Simulation summary

| formula | space group | system | functional | remark | result | observed |
|---|---|---|---|---|---|---|
| Tl₄HgPdSe₄ | I-4 | - | r2SCAN+rVV10 | - | magnetic moment 0.00 μB per atom | - |
| YCo₂GaO₅ | P6₃/mmc | - | r2SCAN | - | shear modulus 52 GPa; Young's modulus 140 GPa | - |
| NaRu₂O₄F₂ | P4₂/mnm | - | r2SCAN | - | density 5.31 g/cm³; cohesive energy 4.49 eV/atom; states at Fermi level 0.358 per eV per atom | - |
| TiNb₂Mn₄Zn | P4/mmm | - | r2SCAN | - | formation energy -0.04 eV per atom | - |
| CuZnO₂ | C2/m | - | r2SCAN | - | magnetic moment 0.00 μB per atom | - |
| BiMgVO₅ | P2₁/c | - | r2SCAN+rVV10 | - | formation energy -2.40 eV per atom | - |
| Ge3N4 | R-3m | - | r2SCAN | - | density 5.79 g/cm³; energy above competing phases 88 meV/atom; cohesive energy 4.47 eV/atom | Ge3N4 (phase not stated): density = 5.24 g/cm³ (298 K) |
| Ti₄Ru₃Cu₃ | Pmma | - | r2SCAN | - | magnetic moment 0.00 μB per atom | - |
| CoBe₃O | P-4m2 | spin polarization neglected | r2SCAN | - | formation energy -1.00 eV per atom | - |
| Mg₃Co₄Ge₃ | P2₁/m | - | r2SCAN | the magnetic order is undecided | largest atomic moment 1.86 μB; magnetisation 0.16 T; size of the spin polarisation at Fermi level 7 % | - |
| Sr₃Sc₂O₆ | R-3c | - | HSE06 | - | magnetic moment 0.00 μB per atom | - |
| CuCo₃O₄ | C2 | - | r2SCAN+U | - | formation energy -1.11 eV per atom | - |